Simulation summary

first intermediate in the aqueous cleavage of the Si-O bond of Si(OH)2(O⁻)-OSiH3 (a cluster model of SiO2 in an alkali) by acid hydrolysis with H3O⁺, 3 further explicit waters, etchant at 1 mol/L, associative path; at this point: adduct by ωB97M-V/SMD//B3LYP-D4 → Si–O(leaving group) Wiberg bond index 0.62, central Si atomic charge (IAO) 1.88 e, q_IAO(leaving O) -1.04 e
transition state in the aqueous cleavage of the Si-O bond of Si(OSiH3)(CH3)2-OSiH3 (a cluster model of a low-k organosilicate) by F⁻, 3 further explicit waters, etchant at 1 mol/L, direct path with no adduct; at this point: Si-F forms and Si-O breaks by ωB97M-V/SMD//B3LYP-D4 → Si–O(leaving group) Wiberg bond index 0.09, central Si atomic charge (IAO) 1.73 e, q_IAO(leaving O) -1.20 e, WBI of the forming Si–F bond 0.53
second transition state in the aqueous cleavage of the Si-O bond of Si(C(CH3)3)(OH)2-OSiH3 (a cluster model of a low-k film or a silane's monolayer) by OH⁻, 3 further explicit waters, etchant at 1 mol/L, associative path; at this point: Si-O breaks by ωB97M-V/SMD//B3LYP-D4 → Si–O(leaving group) Wiberg bond index 0.27, central Si atomic charge (IAO) 1.74 e, q_IAO(leaving O) -1.04 e
second intermediate in the aqueous cleavage of the Si-O bond of SiF3-OSiH3 (a cluster model of SiO2) by water (helped by NH3), 3 further explicit waters, etchant at 1 mol/L, associative path; at this point: adduct by ωB97M-V/SMD//B3LYP-D4 → Si–O(leaving group) Wiberg bond index 0.64, central Si atomic charge (IAO) 1.99 e, q_IAO(leaving O) -1.02 e
the first transition state in the aqueous cleavage of the Si-O bond of Si(OH)3-OSi(OH)F2 (a cluster model of SiO2) by F⁻, 3 further explicit waters, etchant at 1 mol/L, associative path; at this point: Si-F forms by ωB97M-V/SMD//B3LYP-D4 → Si–O(leaving group) Wiberg bond index 0.62, central Si atomic charge (IAO) 1.92 e, q_IAO(leaving O) -1.02 e, WBI of the forming Si–F bond 0.19
TS1 of Si(OSiH3)2Cl-OSiH3 + H2O (Si–O scission, H3PO4-assisted, aqueous, SiO2 cluster model), 3 further explicit waters, etchant at 1 mol/L, associative path; at this point: Si-O forms by ωB97M-V/SMD//B3LYP-D4 → Si–O(leaving group) Wiberg bond index 0.76, central Si atomic charge (IAO) 1.76 e, q_IAO(leaving O) -1.00 e, WBI of the forming Si–O bond 0.20
second intermediate in the aqueous cleavage of the Si-O bond of SiF2-O in the ring SiF2O(SiH2O)2 (a cluster model of strained SiO2) by HF2⁻, 3 further explicit waters, etchant at 1 mol/L, associative path; at this point: adduct by ωB97M-V/SMD//B3LYP-D4 → Si–O(leaving group) Wiberg bond index 0.52, central Si atomic charge (IAO) 1.93 e, q_IAO(leaving O) -1.01 e
intermediate in the aqueous cleavage of the Si-O bond of SiH-O at a corner of the cage Si4O6, whose other corners bear H (a cluster model of hydrogen silsesquioxane) by HF2⁻, 3 further explicit waters, etchant at 1 mol/L, associative path; at this point: adduct by ωB97M-V/SMD//B3LYP-D4 → Si–O(leaving group) Wiberg bond index 0.62, central Si atomic charge (IAO) 1.64 e, q_IAO(leaving O) -1.00 e, Wiberg bond index of the newly formed Si–F bond 0.45
the second transition state in the aqueous cleavage of the Si-O bond of SiF3-OSi(OSiH3)3 (a cluster model of SiO2) by acid hydrolysis with H3O⁺, 3 further explicit waters, etchant at 1 mol/L, associative path; at this point: H transfer by ωB97M-V/SMD//B3LYP-D4 → Si–O(leaving group) Wiberg bond index 0.68, central Si atomic charge (IAO) 2.03 e, q_IAO(leaving O) -1.02 e
second transition state in the aqueous cleavage of the Si-O bond of Si(OH)3-OB(OH)3⁻ (a cluster model of borosilicate glass) by HF, 3 further explicit waters, etchant at 1 mol/L, associative path; at this point: Si-O breaks by ωB97M-V/SMD//B3LYP-D4 → Si–O(leaving group) Wiberg bond index 0.24, central Si atomic charge (IAO) 1.93 e, q_IAO(leaving O) -0.78 e
fourth transition state in the aqueous cleavage of the Si-O bond of SiF3-OSiH3 (a cluster model of SiO2) by water (helped by NH3), 3 further explicit waters, etchant at 1 mol/L, associative path; at this point: 3 H transfers by ωB97M-V/SMD//B3LYP-D4 → Si–O(leaving group) Wiberg bond index 0.47, central Si atomic charge (IAO) 1.91 e, q_IAO(leaving O) -0.99 e
the fourth transition state in the aqueous cleavage of the Si-O bond of Si(OSiH3)2(OH)-OSiH3 (a cluster model of SiO2) by HF with HCl, 3 further explicit waters, etchant at 1 mol/L, its parts already together, associative path; at this point: Si-O breaks by ωB97M-V/SMD//B3LYP-D4 → Si–O(leaving group) Wiberg bond index 0.21, central Si atomic charge (IAO) 1.95 e, q_IAO(leaving O) -0.86 e
second intermediate in the aqueous cleavage of the Si-O bond of Si(OSiH3)2F-OSiH3 (a cluster model of SiO2) by water (helped by H3PO4), 3 further explicit waters, etchant at 1 mol/L, associative path; at this point: adduct by ωB97M-V/SMD//B3LYP-D4 → Si–O(leaving group) Wiberg bond index 0.67, central Si atomic charge (IAO) 1.90 e, q_IAO(leaving O) -1.01 e
first intermediate in the aqueous cleavage of the Si-O bond of Si(OH)2F-OSiH3 (a cluster model of SiO2) by water (helped by F⁻), 3 further explicit waters, etchant at 1 mol/L, associative path; at this point: adduct by ωB97M-V/SMD//B3LYP-D4 → Si–O(leaving group) Wiberg bond index 0.66, central Si atomic charge (IAO) 1.91 e, q_IAO(leaving O) -1.03 e
second intermediate in the aqueous cleavage of the Si-O bond of Si(OSi(OH)3)2F-OSi(OH)3 (a cluster model of SiO2) by water, 3 further explicit waters, in pure water, associative path; at this point: adduct by ωB97M-V/SMD//B3LYP-D4 → Si–O(leaving group) Wiberg bond index 0.65, central Si atomic charge (IAO) 1.93 e, q_IAO(leaving O) -1.02 e
first transition state in the aqueous cleavage of the Si-O bond of Si(CH=CH2)(OH)2-OSiH3 (a cluster model of a low-k film or a silane's monolayer) by HF with H3O⁺, 3 further explicit waters, etchant at 1 mol/L, its parts already together, associative path; at this point: Si-F forms and H transfer by ωB97M-V/SMD//B3LYP-D4 → Si–O(leaving group) Wiberg bond index 0.64, central Si atomic charge (IAO) 1.80 e, q_IAO(leaving O) -1.04 e, WBI of the forming Si–F bond 0.23